First-principles data

According to ωB97M-V//ωB97X-D3(BJ), the gas-phase dissociative electron attachment e⁻ + ZnF(OH) → ZnF + OH⁻ (remark: not checked against measurements) has a 0 K thermochemical threshold energy of 2.41 eV.
According to r2SCAN-D4//ωB97X-D3(BJ), the gas-phase dissociative electron attachment e⁻ + EtCOOH → C2H5⁻ + HOCO (parent molecule: propionic acid) (remark: not checked against measurements) has a 0 K thermochemical threshold energy of 4.13 eV.
According to PBE0-D3(BJ)//ωB97X-D3(BJ), the gas-phase ion-pair formation e⁻ + tBuBr → CH3CBrCH3⁺ + CH3⁻ + e⁻ (parent molecule: tert-butyl bromide) (remark: not checked against measurements) has a 0 K thermochemical threshold energy of 10.83 eV.
At the PBE0-D3(BJ)//ωB97X-D3(BJ) level, the gas-phase ion-pair formation e⁻ + BH2(NHtBu) → BH(NHtBu)⁺ + H⁻ + e⁻ (remark: not checked against measurements) shows a 0 K thermochemical threshold energy of 10.01 eV.